Crystal & Symmetry & Case & Method & Result \\
\hline
BiF$_4$In & #4 & - & PBEsol & m$_h$* (harmonic average over directions) 1.891 mₑ \\
Ni$_3$SiW$_2$ Laves phase(10$\bar{1}$0) surface & - & 12.3 Å film & r2SCAN & WF 4.77 eV \\